Calculated properties

V₂CeBaO₈ (P-3m1) by r2SCAN -> electrons per atom (filled shells, V 3d) 2.9, band centre from the valence band top (filled shells, V 3d) -2.71 eV, electrons per atom (filled shells, O 2p) 4.8, band centre from the valence band top (filled shells, O 2p) -1.68 eV
Fe2Ni3Ir2 (C2/m) by r2SCAN -> magnetic moment 1.24 μB per atom
BiNa₅Se₄ (Immm) by r²SCAN+rVV10 shifted to the HSE06 gap -> refractive index at 589 nm (along a) 2.94, refractive index at 589 nm (along b) 3.15, refractive index at 589 nm (along c) 2.80
Ni₃ScSi₂ (P6/mmm) by r2SCAN -> formation energy -0.71 eV per atom
Eu2NbVO6 (P21/c) by r²SCAN+U -> mean Bader charge (Eu) 1.77 e, mean Bader charge (Nb) 2.75 e, mean Bader charge (V) 1.80 e, mean Bader charge (O) -1.35 e
NiNb3(PO4)6 (P1) by r²SCAN+U -> electron density of states mass 2.3 m_e, effective density of conduction states at 300 K 8.9e+19 per cm³, distance to the next conduction band of its spin 2.56 eV, distance to the conduction bottom of the other spin 2.34 eV, hole mass 6.3 m_e, hole density of states mass 6.1 m_e
GaNb₂Sb₃ (P-4m2) by r2SCAN -> states at Fermi level with spin-orbit coupling 0.25 per eV per atom
Na2SrPaF8 (I-4m2) by r2SCAN -> electrons per atom (filled shells, Pa 6d) 1.1, band centre from the valence band top (filled shells, Pa 6d) -7.57 eV, electrons per atom (filled shells, Pa 5f) 1.6, band centre from the valence band top (filled shells, Pa 5f) -2.62 eV, electrons per atom (filled shells, F 2p) 5.6, band centre from the valence band top (filled shells, F 2p) -6.53 eV
MoVO₂ (Pc) by r²SCAN+U -> energy above hull 243 meV/atom, density 5.89 g/cm³
Sn₄IrRhCa₂ (Amm2) by r2SCAN -> interband ε2 (3 eV) 12, interband ε2 (5 eV) 8.5
Ni4Rh2Cu3 (C2/m) by r2SCAN -> site moments (Rh) 0.71 μB
CaCsP₃O₉ (Pnma) by r²SCAN shifted to the HSE06 gap -> onset of direct absorption at 1 per μm 8.14 eV, calculated onset above band gap 0.99 eV, onset of direct absorption at 10 per μm 9.15 eV, direct absorption at 589 nm 0.00 per μm, efficiency of an ideal solar cell 0.5 μm thick by direct absorption 0.0 %
K₂TeCl₅ (Cmcm) by r²SCAN+rVV10 -> field gradient Vzz (K) 1.20 ×10²¹ V/m², field gradient's asymmetry (K) 0.07, quadrupole coupling size (K) 1.75 MHz, highest NQR line (K) 0.877 MHz, field gradient Vzz (Te) -92.8 ×10²¹ V/m², field gradient's asymmetry (Te) 0.03
double perovskite CrCa₂SbO₆ by r²SCAN+U -> electron density of states mass 1.1 m_e, effective density of conduction states at 300 K 2.8e+19 per cm³, distance to the next conduction band of its spin 0.00 eV, distance to the conduction bottom of the other spin 0.49 eV, hole mass 2.6 m_e, hole density of states mass 2.9 m_e
P2Te2S9 (Cc) by r²SCAN+rVV10 -> mean Bader basin volume (P) 10.2 Å³, mean Bader basin volume (Te) 23.7 Å³, mean Bader basin volume (S) 27.4 Å³
Ag₅Y₄Ca (P4/mmm) by r2SCAN -> absorption of a small sphere in water (400 to 700 nm) 36 μm²/μm³, absorption of a small sphere in water (700 to 1350 nm) 6.7 μm²/μm³
NpMnCa₂O₆ (R-3) by r²SCAN+U -> electron mass (in the ab plane) 3.2 m_e, electron mass (along c) 2.8 m_e
TaSe3 (P21/m) by r²SCAN+rVV10 (remark: metallic, and in good metals electrons carry most of the heat) -> bulk over shear modulus 1.62, longitudinal sound speed 3.25 km/s, transverse sound speed 1.89 km/s, mean sound speed 2.10 km/s, Debye temperature 224 K, minimum lattice thermal conductivity 0.50 W/(m K)
MoWCe₂N₆ (P2₁/c) by r2SCAN -> electrons per atom (filled shells, Ce 5d) 1.4, band centre from the Fermi level (filled shells, Ce 5d) -4.37 eV, electrons per atom (filled shells, Ce 4f) 1.0, band centre from the Fermi level (filled shells, Ce 4f) -1.80 eV, electrons per atom (filled shells, W 5d) 3.5, band centre from the Fermi level (filled shells, W 5d) -4.99 eV
copper oxychloride (Cu₂(OH)₃Cl) (P2₁/m) by r²SCAN+rVV10 -> elastic constant (C44) 31.6 GPa, elastic constant (C55) 15.8 GPa, elastic constant (C66) 20.3 GPa, elastic constant (C15) -3.1 GPa, elastic constant (C25) -0.8 GPa, elastic constant (C35) -2.1 GPa
Ni6Cu5Si (Cmmm) by r2SCAN -> interband ε2 (3 eV) 9.5, interband ε2 (5 eV) 5.8
MnSrRb₂Br₆ (Fm-3m) by r²SCAN+U+rVV10 -> volume 35.1 Å³ per atom
C₁₀H₁₃N₅O₄ (P2₁) by r²SCAN+rVV10 -> calculated band gap 3.64 eV
InSbTe₃ (P2₁/m) by r²SCAN+rVV10 -> colour CIELAB (L*) 77, colour CIELAB (a*) 0.00, colour CIELAB (b*) -6, colour CIELAB (C*) 6
Pd₄CaBa₂Ge₃ (P-4m2) by r2SCAN -> shear modulus 23.5 GPa, Young's modulus 63.4 GPa, Poisson ratio 0.35, density 7.16 g/cm³, hydrostatic bulk modulus 71.3 GPa, universal anisotropy index 0.18
WMo3Se4S4 (P-6m2) by r²SCAN+rVV10 -> electron effective mass 0.64 electron masses
PuHgRbTe₃ (P2₁/m) by r²SCAN+rVV10 -> field gradient Vzz (Rb) 1.72 ×10²¹ V/m², field gradient's asymmetry (Rb) 0.06, quadrupole coupling size (Rb) 5.55 MHz, highest NQR line (Rb) 2.77 MHz
LiCaPaS4 (Imma) by r²SCAN+rVV10 -> mean Bader charge (Li) 0.91 e, mean Bader charge (Ca) 1.51 e, mean Bader charge (Pa) 2.36 e, mean Bader charge (S) -1.19 e
C₁₈H₃₀O₂₄Zn₃ (C2) by r²SCAN+rVV10 -> electron mass (along c) 10 m_e
Al₃Ga₅La₂ (Ibam) by r2SCAN -> mean Bader basin volume (La) 23.5 Å³, mean Bader basin volume (Ga) 24.4 Å³, mean Bader basin volume (Al) 12.5 Å³
La5Sn3 (P63/mcm) by r2SCAN -> states at Fermi level with spin-orbit coupling 0.57 per eV per atom
Rh₄YGe₂ (Pnma) by r2SCAN -> elastic constant (C11) 275 GPa, elastic constant (C12) 141 GPa, elastic constant (C13) 148 GPa, elastic constant (C22) 273 GPa, elastic constant (C23) 142 GPa, elastic constant (C33) 244 GPa